[r²SCAN] amorphous In-Zn mixed oxide with a molar In-to-Zn ratio of 1:2, In atom (with a share of the trapped electrons; neighbours O at 2.13, 2.16, 2.16, 2.22 and 2.25 Å; nearest metal Zn at 2.88 Å; 2.53 Å from the defect) at interstitial H (charge -1; as a hydroxyl; nearest metals Zn at 2.4 Å, In at 2.5 Å, Zn at 2.6 Å, In at 2.7 Å and Zn at 2.7 Å) (remark: not checked against measurements; a learned potential made the glass; it may ionize in a larger cell; metals trap two of the electrons, and in HSE06 such forms are almost never as stable as charge +1; without the cell's charged background, about 0.2 eV higher per unit of positive charge; with the core hole its sign may differ): initial-state In 1s binding-energy shift (relative to its element's mean in the defect-free film) = 0.12 eV, initial-state In 1s binding-energy shift (relative to the same atom without the defect) = 0.48 eV
[r²SCAN] amorphous In-Ga mixed oxide with a molar In-to-Ga ratio of 1:1, In atom (bonded to 5 O; 3.58 Å from the defect) at an O vacancy (charge 0; the missing O was bonded to 1 In and 2 Ga; nearest metals Ga at 1.5 Å, Ga at 1.7 Å, In at 2.3 Å, In at 3.5 Å and In at 3.6 Å) (remark: not checked against measurements; a learned potential made the glass; with the core hole its sign may differ): initial-state In 1s binding-energy shift (relative to its element's mean in the defect-free film) = 0.17 eV, initial-state In 1s binding-energy shift (relative to the same atom without the defect) = 0.20 eV
[r²SCAN] amorphous In-Ga mixed oxide with a molar In-to-Ga ratio of 2:1, In atom (bonded to 4 O and 1 H; to 5 O without the defect; 1.97 Å from the defect) at an O vacancy holding one H (charge -1; as H on metal; the missing O was bonded to 2 In and 1 Ga; nearest metals Ga at 1.9 Å, In at 2.2 Å, In at 2.3 Å, In at 3.0 Å and In at 3.6 Å) (remark: not checked against measurements; a learned potential made the glass; it may ionize in a larger cell; metals trap two of the electrons, and in HSE06 such forms are almost never as stable as charge +1; includes a lasting rearrangement of the glass; without the cell's charged background, about 0.2 eV higher per unit of positive charge; with the core hole its sign may differ): initial-state In 1s binding-energy shift (relative to its element's mean in the defect-free film) = 0.21 eV, initial-state In 1s binding-energy shift (relative to the same atom without the defect) = 0.61 eV
[r²SCAN] amorphous InGaZnO4 of low density (5.24 g/cm³), In atom (bonded to 5 O; 3.12 Å from the defect) at interstitial H (charge +1; as a hydroxyl; nearest metals Ga at 2.4 Å, Ga at 2.6 Å, In at 2.8 Å, In at 3.1 Å and Zn at 3.3 Å) (remark: not checked against measurements; a learned potential made the glass; includes a lasting rearrangement of the glass; without the cell's charged background, about 0.2 eV higher per unit of positive charge; with the core hole its sign may differ): initial-state In 1s binding-energy shift (relative to its element's mean in the defect-free film) = -0.21 eV, initial-state In 1s binding-energy shift (relative to the same atom without the defect) = 0.29 eV
[r²SCAN] amorphous indium gallium zinc oxide with an atomic ratio of In:Ga:Zn = 2:1:3, In atom (bonded to 4 O; to 5 O without the defect; 2.53 Å from the defect) at an O vacancy with two H 3.6 and 3.9 Å away (charge +2; as one H on metal and a hydroxyl; the missing O was bonded to 1 In and 3 Zn; the metals nearest to the vacant site are Zn at 1.7 Å, Zn at 2.2 Å, Zn at 2.2 Å, In at 2.5 Å and Zn at 3.0 Å) (remark: not checked against measurements; a learned potential made the glass; without the cell's charged background, about 0.2 eV higher per unit of positive charge; with the core hole its sign may differ): initial-state In 1s binding-energy shift (relative to its element's mean in the defect-free film) = 0.31 eV, initial-state In 1s binding-energy shift (relative to the same atom without the defect) = 0.41 eV
[r²SCAN] amorphous In-Zn mixed oxide with a molar In-to-Zn ratio of 2:1, In atom (bonded to 5 O; 3.28 Å from the defect) at interstitial H (charge +1; as a hydroxyl; nearest metals Zn at 2.4 Å, In at 2.5 Å, Zn at 2.5 Å, In at 2.9 Å and Zn at 3.1 Å) (remark: not checked against measurements; a learned potential made the glass; without the cell's charged background, about 0.2 eV higher per unit of positive charge; with the core hole its sign may differ): initial-state In 1s binding-energy shift (relative to its element's mean in the defect-free film) = 0.24 eV, initial-state In 1s binding-energy shift (relative to the same atom without the defect) = 0.12 eV
[r²SCAN] amorphous indium gallium zinc oxide with an atomic ratio of In:Ga:Zn = 3:1:1, In atom (bonded to 5 O and 1 H; to 5 O without the defect; 2.26 Å from the defect) at interstitial H (charge -1; as H on metal; nearest metals Zn at 1.6 Å, In at 2.3 Å, In at 2.6 Å, Zn at 3.7 Å and Ga at 3.7 Å) (remark: not checked against measurements; a learned potential made the glass; usually not the lowest form at this charge; includes a lasting rearrangement of the glass; without the cell's charged background, about 0.2 eV higher per unit of positive charge; with the core hole its sign may differ): initial-state In 1s binding-energy shift (relative to its element's mean in the defect-free film) = 0.52 eV, initial-state In 1s binding-energy shift (relative to the same atom without the defect) = 0.11 eV
[r²SCAN] amorphous indium gallium zinc oxide with an atomic ratio of In:Ga:Zn = 2:1:2, In atom (bonded to 5 O; 4.00 Å from the defect) at an O vacancy (charge +2; the missing O was bonded to 1 In, 1 Ga and 2 Zn; nearest metals Ga at 2.1 Å, Zn at 2.4 Å, In at 2.6 Å, Zn at 2.8 Å and In at 3.1 Å) (remark: not checked against measurements; a learned potential made the glass; includes a lasting rearrangement of the glass; without the cell's charged background, about 0.2 eV higher per unit of positive charge; with the core hole its sign may differ): initial-state In 1s binding-energy shift (relative to its element's mean in the defect-free film) = 0.06 eV, initial-state In 1s binding-energy shift (relative to the same atom without the defect) = 0.02 eV
[r²SCAN] amorphous In-Ga mixed oxide with a molar In-to-Ga ratio of 3:1, In atom (bonded to 6 O; 3.21 Å from the defect) at an O vacancy (charge +2; the missing O was bonded to 2 In and 1 Ga; nearest metals Ga at 2.1 Å, In at 2.5 Å, In at 2.7 Å, In at 3.1 Å and In at 3.2 Å) (remark: not checked against measurements; a learned potential made the glass; without the cell's charged background, about 0.2 eV higher per unit of positive charge; with the core hole its sign may differ): initial-state In 1s binding-energy shift (relative to its element's mean in the defect-free film) = 0.14 eV, initial-state In 1s binding-energy shift (relative to the same atom without the defect) = 0.27 eV
[r²SCAN] amorphous In-Ga-Zn oxide (In:Ga:Zn = 3:1:2), In atom (bonded to 6 O; 2.61 Å from the defect) at interstitial H (charge -1; as a hydroxyl; nearest metals Ga at 2.3 Å, In at 2.6 Å, In at 2.8 Å, In at 2.8 Å and Ga at 3.0 Å) (remark: not checked against measurements; a learned potential made the glass; it may ionize in a larger cell; metals trap two of the electrons, and in HSE06 such forms are almost never as stable as charge +1; without the cell's charged background, about 0.2 eV higher per unit of positive charge; with the core hole its sign may differ): initial-state In 1s binding-energy shift (relative to its element's mean in the defect-free film) = 0.08 eV, initial-state In 1s binding-energy shift (relative to the same atom without the defect) = -0.02 eV
[r²SCAN] amorphous In-Zn mixed oxide with a molar In-to-Zn ratio of 1:1, In atom (bonded to 5 O; 2.95 Å from the defect) at an O vacancy with one H 2.3 Å away (charge -1; as H on metal; the missing O was bonded to 1 In and 3 Zn; the metals nearest to the vacant site are In at 1.9 Å, Zn at 2.0 Å, Zn at 2.2 Å, Zn at 2.2 Å and In at 3.0 Å) (remark: not checked against measurements; a learned potential made the glass; it may ionize in a larger cell; metals trap two of the electrons, and in HSE06 such forms are almost never as stable as charge +1; without the cell's charged background, about 0.2 eV higher per unit of positive charge; with the core hole its sign may differ): initial-state In 1s binding-energy shift (relative to its element's mean in the defect-free film) = -0.07 eV, initial-state In 1s binding-energy shift (relative to the same atom without the defect) = 0.05 eV
[r²SCAN] amorphous In-Ga-Zn oxide (In:Ga:Zn = 2:3:1), In atom (bonded to 5 O; 3.59 Å from the defect) at interstitial H (charge -1; as H on metal; nearest metals Zn at 1.7 Å, Zn at 2.0 Å, In at 2.4 Å, In at 2.8 Å and Ga at 3.6 Å) (remark: not checked against measurements; a learned potential made the glass; usually not the lowest form at this charge; includes a lasting rearrangement of the glass; without the cell's charged background, about 0.2 eV higher per unit of positive charge; with the core hole its sign may differ): initial-state In 1s binding-energy shift (relative to its element's mean in the defect-free film) = -0.13 eV, initial-state In 1s binding-energy shift (relative to the same atom without the defect) = 0.05 eV
[r²SCAN] amorphous In-Ga-Zn oxide (In:Ga:Zn = 1:2:1), In atom (bonded to 6 O; 3.66 Å from the defect) at interstitial H (charge +1; as a hydroxyl; nearest metals Ga at 2.3 Å, In at 2.6 Å, Ga at 2.8 Å, Ga at 2.8 Å and Ga at 2.9 Å) (remark: not checked against measurements; a learned potential made the glass; without the cell's charged background, about 0.2 eV higher per unit of positive charge; with the core hole its sign may differ): initial-state In 1s binding-energy shift (relative to its element's mean in the defect-free film) = 0.75 eV, initial-state In 1s binding-energy shift (relative to the same atom without the defect) = 0.06 eV
[r²SCAN] amorphous In2O3, In atom (bonded to 4 O; to 5 O without the defect; 3.34 Å from the defect) at two interstitial H from a split H2 (charge 0; as one H on metal and a hydroxyl; the metals nearest to either H are In at 1.7 Å, In at 2.7 Å, In at 2.8 Å, In at 2.9 Å and In at 3.2 Å) (remark: not checked against measurements; a learned potential made the glass; includes a lasting rearrangement of the glass; with the core hole its sign may differ): initial-state In 1s binding-energy shift (relative to its element's mean in the defect-free film) = 0.60 eV, initial-state In 1s binding-energy shift (relative to the same atom without the defect) = 0.03 eV
[r²SCAN] amorphous indium gallium zinc oxide with an atomic ratio of In:Ga:Zn = 1:1:4, In atom (neighbours O at 2.10, 2.11, 2.16, 2.20, 2.40 and 2.48 Å; nearest metal Ga at 2.86 Å), defect-free, quenched sample 6 (remark: not checked against measurements; a learned potential made the glass): initial-state In 1s binding-energy shift (relative to its element's mean in the defect-free film) = -0.20 eV
[r²SCAN] amorphous In-Zn mixed oxide with a molar In-to-Zn ratio of 1:5, In atom (bonded to 5 O; 2.59 Å from the defect) at two interstitial H from a split H2 (charge 0; as one H on metal and a hydroxyl; the metals nearest to either H are Zn at 1.6 Å, Zn at 2.4 Å, Zn at 2.5 Å, In at 2.6 Å and In at 2.7 Å) (remark: not checked against measurements; a learned potential made the glass; includes a lasting rearrangement of the glass; with the core hole its sign may differ): initial-state In 1s binding-energy shift (relative to its element's mean in the defect-free film) = -0.15 eV, initial-state In 1s binding-energy shift (relative to the same atom without the defect) = -0.28 eV
[r²SCAN] amorphous indium gallium zinc oxide with an atomic ratio of In:Ga:Zn = 10:1:1, In atom (bonded to 5 O; 3.36 Å from the defect) at interstitial H (charge +1; as a hydroxyl; nearest metals Zn at 2.5 Å, In at 2.7 Å, In at 2.8 Å, In at 2.8 Å and In at 3.4 Å) (remark: not checked against measurements; a learned potential made the glass; without the cell's charged background, about 0.2 eV higher per unit of positive charge; with the core hole its sign may differ): initial-state In 1s binding-energy shift (relative to its element's mean in the defect-free film) = 0.27 eV, initial-state In 1s binding-energy shift (relative to the same atom without the defect) = 0.07 eV
[r²SCAN] amorphous indium gallium zinc oxide with an atomic ratio of In:Ga:Zn = 3:2:1, In atom (bonded to 5 O; to 6 O without the defect; 2.94 Å from the defect) at an O vacancy holding one H (charge -1; as H on metal; the missing O was bonded to 2 In and 2 Ga; nearest metals Ga at 1.6 Å, Ga at 1.7 Å, In at 2.5 Å, In at 2.9 Å and In at 3.5 Å) (remark: not checked against measurements; a learned potential made the glass; metals trap two of the electrons, and in HSE06 such forms are almost never as stable as charge +1; includes a lasting rearrangement of the glass; without the cell's charged background, about 0.2 eV higher per unit of positive charge; with the core hole its sign may differ): initial-state In 1s binding-energy shift (relative to its element's mean in the defect-free film) = 0.50 eV, initial-state In 1s binding-energy shift (relative to the same atom without the defect) = 0.43 eV
[r²SCAN] amorphous indium gallium zinc oxide with an atomic ratio of In:Ga:Zn = 4:1:1, In atom (bonded to 4 O; to 5 O without the defect; 2.64 Å from the defect) at an O vacancy (charge +2; the missing O was bonded to 4 In; nearest metals In at 2.2 Å, In at 2.5 Å, In at 2.5 Å, In at 2.6 Å and In at 3.1 Å) (remark: not checked against measurements; a learned potential made the glass; without the cell's charged background, about 0.2 eV higher per unit of positive charge; with the core hole its sign may differ): initial-state In 1s binding-energy shift (relative to its element's mean in the defect-free film) = 0.68 eV, initial-state In 1s binding-energy shift (relative to the same atom without the defect) = 0.48 eV
[r²SCAN] amorphous In-Zn mixed oxide with a molar In-to-Zn ratio of 5:1, In atom (bonded to 5 O; 3.94 Å from the defect) at an O vacancy holding two H (charge +2; as one H on metal and a hydroxyl; the missing O was bonded to 3 In; nearest metals In at 1.9 Å, In at 2.2 Å, In at 2.7 Å, In at 3.1 Å and In at 3.3 Å) (remark: not checked against measurements; a learned potential made the glass; without the cell's charged background, about 0.2 eV higher per unit of positive charge; with the core hole its sign may differ): initial-state In 1s binding-energy shift (relative to its element's mean in the defect-free film) = -0.03 eV, initial-state In 1s binding-energy shift (relative to the same atom without the defect) = 0.19 eV
[r²SCAN] amorphous In-Ga oxide (In:Ga = 1:2), In atom (bonded to 5 O; 3.58 Å from the defect) at an O vacancy (charge 0; the missing O was bonded to 2 Ga; nearest metals Ga at 1.6 Å, Ga at 1.7 Å, Ga at 2.6 Å, In at 3.3 Å and In at 3.5 Å) (remark: not checked against measurements; a learned potential made the glass; with the core hole its sign may differ): initial-state In 1s binding-energy shift (relative to its element's mean in the defect-free film) = 0.61 eV, initial-state In 1s binding-energy shift (relative to the same atom without the defect) = -0.03 eV
[r²SCAN] amorphous indium gallium zinc oxide with an atomic ratio of In:Ga:Zn = 5:1:6, In atom (bonded to 6 O; 3.49 Å from the defect) at an O vacancy with one H 2.0 Å away (charge -1; as H on metal; the missing O was bonded to 1 In, 1 Ga and 1 Zn; the metals nearest to the vacant site are Zn at 1.6 Å, Ga at 1.7 Å, In at 2.3 Å, Zn at 3.4 Å and In at 3.4 Å) (remark: not checked against measurements; a learned potential made the glass; it may ionize in a larger cell; metals trap two of the electrons, and in HSE06 such forms are almost never as stable as charge +1; without the cell's charged background, about 0.2 eV higher per unit of positive charge; with the core hole its sign may differ): initial-state In 1s binding-energy shift (relative to its element's mean in the defect-free film) = -0.37 eV, initial-state In 1s binding-energy shift (relative to the same atom without the defect) = -0.16 eV
[r²SCAN] amorphous indium gallium zinc oxide with an atomic ratio of In:Ga:Zn = 5:1:3, In atom (bonded to 6 O; 2.88 Å from the defect) at an O vacancy holding two H (charge +2; as one H on metal and a hydroxyl; the missing O was bonded to 2 In and 2 Zn; nearest metals In at 1.9 Å, Zn at 2.1 Å, Zn at 2.2 Å, In at 2.6 Å and Zn at 3.7 Å) (remark: not checked against measurements; a learned potential made the glass; without the cell's charged background, about 0.2 eV higher per unit of positive charge; with the core hole its sign may differ): initial-state In 1s binding-energy shift (relative to its element's mean in the defect-free film) = 0.24 eV, initial-state In 1s binding-energy shift (relative to the same atom without the defect) = 0.08 eV